tetragonal Sc4SiSe3 [I4/mmm, No. 139] was studied in hybrid DFT (HSE06), where its calculated bandgap energy equals 0.00 eV. Within r2SCAN+U+rVV10, RbMn2PuBr8 [P-3] is found to have a minimum manganese–bromine bond distance d_min of 2.42 angstrom, a minimum plutonium–bromine bond distance d_min of 2.87 angstrom and a minimum rubidium–bromine bond distance d_min of 3.94 angstrom.